crystal; symmetry; theory; volume per atom [A^3/atom]
Cu2SnTe3; Cc; r2SCAN; 28.7
NiAuSn8; C222; PBEsol; 23.9